Formula & System & Method & Remark & Result \\
\hline
the gas-phase reaction InH2(NH2) → InH + NH3 & - & ωB97M(2)//PBE0-D3(BJ) & not checked against measurements & enthalpy change of the reaction at 298 K 24.8 kJ mol⁻¹ \\
gas-phase reaction Si3H8 → Si2H6 + SiH2 & - & PBE0-D3(BJ) & not checked against measurements & molar reaction enthalpy at 298 K 252.2 kJ mol⁻¹; molar reaction entropy at 298 K, 1 bar 139 J/(mol K) \\
gas-phase reaction CH3CH2CH2CH2CH3 → CH3CH2CH2CHCH2 + H2 & - & PBE0-D3(BJ) & not checked against measurements & molar reaction enthalpy at 298 K 143.1 kJ mol⁻¹; molar reaction entropy at 298 K, 1 bar 132 J/(mol K) \\
protolysis reaction TiBr4(g) + CH3CH(CH3)OH(g) → Ti(CH3CH(CH3)O)Br3(g) + HBr(g) & - & PBE0-D3(BJ)//ωB97X-D3(BJ) & the same calculation in ωB97M-V missed its lab check on transition metals' reaction enthalpies & ΔH of reaction at 298 K -23.7 kJ mol⁻¹ \\
gas-phase reaction Nb(OtBu)5 + NH3 → Nb(NH2)(OtBu)4 + tBuOH & - & PBE0-D3(BJ) & not checked against measurements & enthalpy change of the reaction at 298 K 40.3 kJ mol⁻¹; ΔS of reaction at T = 298 K and p = 1 bar 36 J/(mol K) \\
gas-phase reaction HfCp(NMe2)3 + HF → HfCpF(NMe2)2 + HNMe2 & - & r²SCAN-D4//PBE0-D3(BJ) & not checked against measurements & enthalpy change of the reaction at 298 K -121.4 kJ mol⁻¹ \\
gas-phase reaction Co(Me-amd)2 → Co(CH3NC(CH3)N)(Me-amd) + CH3 & Me-amd: N,N'-dimethylacetamidinate & RPBE//PBE0-D3(BJ) & not checked against measurements; a ground state's spin is unsure & molar reaction enthalpy at 298 K 207.5 kJ mol⁻¹ \\
gas-phase reaction Al(C2H5)Br2 → Al(C2H5)Br + Br & - & rev-vdW-DF2//PBE0-D3(BJ) & not checked against measurements & molar reaction enthalpy at 298 K 403.9 kJ mol⁻¹ \\
gas-phase reaction Zn(C2H5)F → Zn(C2H5) + F & - & RPBE//PBE0-D3(BJ) & not checked against measurements & molar reaction enthalpy at 298 K 509.0 kJ mol⁻¹ \\
gas-phase reaction Ru(EtCp)2 + C6H5OH → Ru(OC6H5)(EtCp) + EtCpH & second reactant: a molecular model of a phenolic hydroxyl; surface modeled: an oxidised carbon mask, or a resist; EtCpH: 1-ethylcyclopentadiene & PBE0-D3(BJ)//ωB97X-D3(BJ) & not checked against measurements; the new group bends back onto the metal, which a surface may not allow & ΔH of reaction at 298 K 224.8 kJ mol⁻¹ \\
the gas-phase protolysis MoF6 + CH3CH(CH3)OH → Mo(CH3CH(CH3)O)F5 + HF & - & ωB97M-V//ωB97X-D3(BJ) & this method missed its lab check on transition metals' reaction enthalpies & ΔH of reaction at 298 K -38.3 kJ mol⁻¹; Gibbs free energy of the products relative to the reactants at 100 °C and 1 bar -35.2 kJ mol⁻¹; Gibbs free energy of the products relative to the reactants at 200 °C and 1 bar -33.8 kJ mol⁻¹; Gibbs free energy of the products relative to the reactants at 300 °C and 1 bar -32.3 kJ mol⁻¹; Gibbs free energy of the products relative to the reactants at 400 °C and 1 bar -30.9 kJ mol⁻¹ \\
gas-phase reaction cyclo[CH(SiI3)CHCHCHCH] → cyclo[CH(SiI2)CHCHCHCH] + I & - & ωB97M-V//PBE0-D3(BJ) & not checked against measurements & molar reaction enthalpy at 298 K 287.7 kJ mol⁻¹ \\